Calculated properties

Crystal & System & Theory & Remark & Shortest cell edge in the pseudocubic setting [angstrom] & Middle pseudocubic lattice parameter [angstrom] & Largest pseudocubic lattice parameter [angstrom] \\
\hline
monoclinic (P21/c) HfO2 with Gd on 6.25% of the cation sites and F on 3.12% of the anion sites & stress-free, one quasi-random Hf30Gd2O62F2 cell & r2SCAN & not checked against measurements & 5.151 & 5.201 & 5.322 \\
P21/c HfO2 with 12.5% of the cations replaced by Sc, charge-balanced by O vacancies at 3.12% site concentration & zero stress, one Hf28Sc4O62 special quasirandom structure (SQS) & PBEsol & not checked against measurements & 5.114 & 5.158 & 5.269 \\
cerium-doped tetragonal ZrO2 (P42/nmc) at 6.25% cation substitution, dopants stacked in consecutive adjacent cation planes normal to the polar structure's c axis & Zr30Ce2O64 supercell, zero stress & r2SCAN+rVV10 & - & 5.104 & 5.105 & 5.217 \\
tetragonal (P42/nmc) HfO2 with Fe on 12.5% of the cation sites and compensating vacancies on 3.12% of the O sites & stress-free, one quasi-random Hf28Fe4O62 cell & r2SCAN+rVV10 & not checked against measurements; the tetragonal cell is distorted, and is tetragonal only on average & 5.037 & 5.074 & 5.109 \\
P21/c Hf0.5Zr0.5O2 with 3.12% of the cations replaced by Sr, charge-balanced by O vacancies at 1.56% site concentration & εxx = εyy = -3% referred to the polar phase's (001) plane, this phase's own lowest-energy orientation, one SQS realization, Zr16Hf15SrO63 & r2SCAN+rVV10 & not checked against measurements & 4.895 & 5.104 & 5.404 \\
P21/c ZrO2 with 6.25% of the cations replaced by Mn, charge-balanced by O vacancies at 3.12% site concentration & zero stress, one Zr30Mn2O62 special quasirandom structure (SQS) & HSE06 & not checked against measurements & 5.157 & 5.196 & 5.319 \\
polar orthorhombic (Pca21) Hf0.5Zr0.5O2 with Gd on 6.25% of the cation sites and compensating vacancies on 1.56% of the O sites & clamped to the polar phase's (111) plane at -3% biaxial strain, in its own lowest orientation, one quasi-random Hf15Zr15Gd2O63 cell & r2SCAN & not checked against measurements & 5.037 & 5.074 & 5.211 \\
tetragonal (P42/nmc) ZrO2 with In on 6.25% of the cation sites and compensating vacancies on 1.56% of the O sites & clamped to the polar phase's (111) plane at 0% biaxial strain, in its own lowest orientation, one quasi-random Zr30In2O63 cell & LDA & not checked against measurements & 5.040 & 5.045 & 5.130 \\
ZrO2 in the tetragonal P42/nmc structure with Sc replacing 6.25% of the cations, charge-balanced by vacancies on 1.56% of the O sites & zero stress, one Zr30Sc2O63 special quasirandom structure (SQS) & r2SCAN & not checked against measurements & 5.090 & 5.091 & 5.200 \\
monoclinic (P21/c) ZrO2 with La on 6.25% of the cation sites, Ge on 3.12% of the cation sites and compensating vacancies on 1.56% of the O sites & stress-free, one quasi-random Zr29La2GeO63 cell & HSE06 & not checked against measurements & 5.198 & 5.216 & 5.362 \\
tetragonal (P42/nmc) HfO2 with Mg on 3.12% of the cation sites and compensating vacancies on 1.56% of the O sites & stress-free, one quasi-random Hf31MgO63 cell & PBEsol & not checked against measurements & 5.051 & 5.054 & 5.157 \\
Sc+Ta co-substituted ZrO2 with the tetragonal P42/nmc structure (cation-site fractions: 3.12% Sc, 3.12% Ta) & zero stress, one Zr30ScTaO64 special quasirandom structure (SQS) & r2SCAN & not checked against measurements & 5.087 & 5.088 & 5.225 \\
antipolar orthorhombic (Pbca) ZrO2 with uncompensated vacancies on 4.69% of the O sites & stress-free, Zr32O61 cell & LDA & not checked against measurements & 4.988 & 4.996 & 5.213 \\
tetragonal (P42/nmc) Hf0.5Zr0.5O2 with Sr on 9.38% of the cation sites and compensating vacancies on 4.69% of the O sites & stress-free, one quasi-random Zr15Hf14Sr3O61 cell & r2SCAN & not checked against measurements; the tetragonal cell is distorted, and is tetragonal only on average; nearer to cubic than to tetragonal & 5.138 & 5.154 & 5.166 \\
co-substituted antipolar Pbca-HfO2 with Nb at a cation fraction of 12.5% and N at an anion fraction of 6.25% & zero stress, one Hf28Nb4O60N4 special quasirandom structure (SQS) & LDA & not checked against measurements & 4.931 & 4.993 & 5.168 \\
polar orthorhombic (Pca21) Hf0.5Zr0.5O2 & εxx = εyy = 0% referred to the polar phase's (001) plane, this phase's own lowest-energy orientation, one SQS realization, Hf16Zr16O64 & r2SCAN+rVV10 & not checked against measurements & 5.040 & 5.063 & 5.250 \\